compound & space group & functional & formation energy [eV per atom] \\
\hline
C$_{2}$Ge$_{2}$TaV$_{2}$ & P-3m1 & GGA-PBEsol & -0.47 \\
Sc2Si2O7 & P41212 & r²SCAN & -3.41 \\